formula & system & method & remark & A_iso(¹¹⁵In) [MHz] & anisotropic ¹¹⁵In hyperfine interaction constant b (A∥ = a + 2b) [MHz] \\
\hline
c-indium oxide & Mo–Ga complex (Mo_In–Ga_In), charge +2, spin 1/2, on the In site with 6 O at a mean 2.19 Å and the In site with 6 O at a mean 2.19 Å, about C1 symmetry, nucleus: In with 6 O at 2.15 to 2.35 Å, 3.36 Å from the atom with the most spin & DD-PBE0 on HSE06 geometries & the isotropic part lacks core polarization & 66.9 & 0.88 \\